FrGaSSe (P$\bar{1}$)
functional: GGA-PBEsol
lowest q = 0 optical phonon frequency ν$_{opt}$ (minus sign if imaginary): 24.79 1/cm
average high-frequency dielectric constant: 4.401
static refractive index n(0) averaged over directions: 2.098

CuPSe (Pnma), (001) surface, 8.0 Å film
functional: r²SCAN
density of states within about 0.2 eV of the Fermi energy: 0.554 states/eV per atom

AuSn$_5$Sb$_4$ (I4/mmm), (100) slab, 8.5 Å thin film
functional: optB88-vdW
remark: doubtful
density of states within about 0.2 eV of the Fermi energy: 0.452 states/eV per atom

mitrofanovite Pt$_3$Te$_4$ (R$\bar{3}$m), N$_{\mathrm{Te}}$ center (site 2 of 2), 1 of 16 replaced
functional: optB88-vdW
substitution energy: 3.11 eV

Cs$_2$HgF$_6$ (Fm$\bar{3}$m), (110) slab, 6.4 Å thin film
functional: SevenNet-0 (machine-learned potential)
γ$_{surf}$: 0.08 J m⁻²

Mg$_2$Sn$_2$PAs$_3$ (C2), S$_{\mathrm{P}}$ center, 1 of 4 replaced
functional: HSE
remark: doubtful: it includes the strain energy of another functional's geometry
substitution energy: 0.00 eV

ScPd5Ag2 (I4/mmm), (100) surface, 4.0 Å film
functional: r²SCAN
γ$_{surf}$: 1.54 J m⁻²

Au$_8$Sb (I4/mmm), (100) slab, 8.9 Å thin film
functional: GGA-PBEsol
calculated VBM–CBM gap: 0.00 eV

La$_2$Sc$_2$O$_4$SeS (Amm2)
functional: GGA-PBEsol
V/N: 17.1 Å3/atom

CuAl2-type iron digermanide, Ni$_{\mathrm{Fe}}$ center, 1 of 8 replaced
functional: PBEsol+DMFT
maximum PM-phase persistent d-shell moment: 1.191 μ_B
max. d-shell μ$_{inst}$: 1.982 μ_B

MgLu2TiO6 (R-3), (11-20) surface, 10.9 Å film
functional: r2SCAN+rVV10
ionization energy: 6.39 eV

InAl$_4$P$_5$ (I$\bar{4}$)
functional: GGA-PBEsol
formation enthalpy: -0.50 eV atom⁻¹